1. Ir2BiAsS2 (P2_1): DFT-PBEsol longitudinal sound speed in the polycrystalline material 4.986 km/s, polycrystalline transverse sound velocity 2.837 km/s, Debye temperature (elastic) 360.2 K
2. Li4Sr4Bi3Sb (I4mm): DFT-PBEsol longitudinal sound speed in the polycrystalline material 3.388 km/s, polycrystalline transverse sound velocity 2.043 km/s, Debye temperature (elastic) 221.2 K
3. Y2Ni2Al3Ga (Cm): DFT-PBEsol longitudinal sound speed in the polycrystalline material 5.725 km/s, polycrystalline transverse sound velocity 3.292 km/s, Debye temperature (elastic) 421.8 K
4. fluorite-type RaF2: DFT (r2SCAN) longitudinal sound speed in the polycrystalline material 3.556 km/s, polycrystalline transverse sound velocity 1.816 km/s, Debye temperature (elastic) 217.0 K
5. K4Ta3BiO12 (Im-3m): MACE-MPA-0 (machine-learned potential) longitudinal sound speed in the polycrystalline material 6.481 km/s, polycrystalline transverse sound velocity 3.841 km/s, Debye temperature (elastic) 529.9 K
6. PtNi2Ag3O6 (C2/m): DFT-PBEsol longitudinal sound speed in the polycrystalline material 4.944 km/s, polycrystalline transverse sound velocity 2.083 km/s, Debye temperature (elastic) 306.9 K
7. Hf4Ti2Si3Ge (Amm2): DFT-PBEsol longitudinal sound speed in the polycrystalline material 5.524 km/s, polycrystalline transverse sound velocity 3.298 km/s, Debye temperature (elastic) 422.9 K
8. Mn10FeOs (P1): DFT-PBEsol longitudinal sound speed in the polycrystalline material 7.155 km/s, polycrystalline transverse sound velocity 3.895 km/s, Debye temperature (elastic) 588.5 K
9. ZrNbFe2P2 (Pmn2_1): DFT-PBEsol longitudinal sound speed in the polycrystalline material 7.513 km/s, polycrystalline transverse sound velocity 4.298 km/s, Debye temperature (elastic) 605.2 K
10. Cs3RbSr4Sb4 (I4mm): DFT-PBEsol longitudinal sound speed in the polycrystalline material 2.536 km/s, polycrystalline transverse sound velocity 1.339 km/s, Debye temperature (elastic) 124.6 K
11. BeHg3Te4 (P-43m): SevenNet-0 (machine-learned potential) longitudinal sound speed in the polycrystalline material 2.635 km/s, polycrystalline transverse sound velocity 1.186 km/s, Debye temperature (elastic) 124.7 K
12. HfIrCuAl (F-43m): PET-OMAD-S (machine-learned potential) longitudinal sound speed in the polycrystalline material 4.107 km/s, polycrystalline transverse sound velocity 1.546 km/s, Debye temperature (elastic) 211.3 K
13. ScCu5 (F-43m): PET-MAD-S 1.6 (machine-learned potential) longitudinal sound speed in the polycrystalline material 4.929 km/s, polycrystalline transverse sound velocity 2.657 km/s, Debye temperature (elastic) 374.5 K
14. AcLaTl2Te2Se2 (P2/m): DFT-PBEsol longitudinal sound speed in the polycrystalline material 2.852 km/s, polycrystalline transverse sound velocity 1.599 km/s, Debye temperature (elastic) 162.1 K
15. W3P2N (R32): DFT (r2SCAN) longitudinal sound speed in the polycrystalline material 5.690 km/s, polycrystalline transverse sound velocity 2.885 km/s, Debye temperature (elastic) 408.0 K
16. antifluorite Mg2Ge (Fm-3m): vdW-DF longitudinal sound speed in the polycrystalline material 6.162 km/s, polycrystalline transverse sound velocity 3.889 km/s, Debye temperature (elastic) 449.0 K; vs lab value: Debye temperature 488 K